[r2SCAN meta-GGA] triclinic magnesium pyrovanadate (Mg2V2O7) (space group P-1): density = 3.29 g/cm³, energy above competing phases = 9 meV/atom, cohesive energy = 5.74 eV/atom; vs experimental value: density 3.1 g/cm³ (triclinic, observed density)
[r2SCAN meta-GGA] cubic Hf3Pt3Sb4 (space group I-43d): density = 12.85 g/cm³, cohesive energy = 5.42 eV/atom
[r2SCAN meta-GGA] rhombohedral LiSrBiMoO6 (space group R3): density = 6.52 g/cm³, energy above competing phases = 103 meV/atom, cohesive energy = 5.04 eV/atom
[r2SCAN+U] monoclinic Sr7Cu16CdO24 (space group P2/m): density = 5.65 g/cm³, energy above competing phases = 27 meV/atom
[r2SCAN+D4] trigonal Ta4Se9 (space group P3m1), spin polarization neglected: density = 7.14 g/cm³, states at Fermi level = 0.633 per eV per atom
[r2SCAN meta-GGA] monoclinic Ta20C19 (space group C2/m): density = 14.45 g/cm³, energy above competing phases = 8 meV/atom, cohesive energy = 8.48 eV/atom, states at Fermi level = 0.28 per eV per atom
[r2SCAN meta-GGA] tetragonal CaZnAsF (space group P4/nmm): density = 4.79 g/cm³, energy above competing phases = 29 meV/atom, cohesive energy = 3.88 eV/atom
[r2SCAN meta-GGA] orthorhombic CuTaO3 (space group Pnma): density = 8.66 g/cm³, energy above competing phases = 98 meV/atom, cohesive energy = 6.26 eV/atom